Simulation summary

ScAl (space group #221), random substitution of scandium by aluminum, 6.1 per 100 lattice sites, or 12% of the Sc sites; DFT (PBEsol) (remark: many defects may have changed form on relaxing; a cell changed shape, which a film might not allow); typical Sc–Sc NN distance: 3.15 Å; typical separation of Sc from its nearest Al neighbour: 2.85 Å; typical Al–Al NN distance: 2.82 Å
non-crystalline ScSi, melt-quenched; DFT (PBEsol) (remark: a learned potential made the glass); typical spacing between each scandium atom and the closest other scandium atom: 3.13 Å; typical separation between each Sc atom and its closest Si atom: 2.67 Å; typical spacing between each silicon atom and the closest other silicon atom: 2.41 Å
scandium trialuminide (space group #221), random vacancies on the Al sublattice, 5.8 per 100 lattice sites, or 8% of the Al sites; DFT (PBEsol); typical Sc–Sc NN distance: 4.04 Å; typical separation of Sc from its nearest Al neighbour: 2.85 Å; typical Al–Al NN distance: 2.85 Å